Calculated properties

formula & symmetry & theory & maximum thickness-shear electromechanical coupling coefficient k² [%] & largest thin-film piezoelectric coefficient e$_{31}$,f [C m⁻²] & maximum energy harvesting figure of merit [GPa] \\
\hline
ordered Hg$_{0.5}$Zn$_{0.5}$S & Pmn2$_{1}$, orthorhombic & DFT-r2SCAN & 4.9 & 0.47 & 1.8 \\
Al$_{3}$Sn(BO$_{3}$)$_{4}$ & R32, rhombohedral & r2SCAN and HSE06 & 0.0 & 0.14 & 0.16 \\
Ag$_{2}$CuPO$_{4}$ & P1, triclinic & DFT-r2SCAN & 10.8 & 0.87 & 7.9 \\
C5H8LiNO4 & P1 & r2SCAN+rVV10 and r2SCAN & 6.9 & 0.35 & 3.0 \\
Cd$_{4}$Be$_{3}$Si$_{3}$O$_{12}$Te & P$\bar{4}$3n, cubic & DFT-r2SCAN & 1.1 & 0.23 & 0.71 \\
Al$_{9}$Si$_{2}$O$_{16}$(BO$_{3}$) & Cm, monoclinic & DFT-r2SCAN & 4.2 & 0.71 & 7.6 \\
Ca2ScAlS5 & Cmc21 & DFT-r2SCAN & 4.2 & 0.42 & 1.1 \\
YCr3(BO3)4 & R32 & r2SCAN+U and HSE06 & 7.3 & 1.12 & 14.2 \\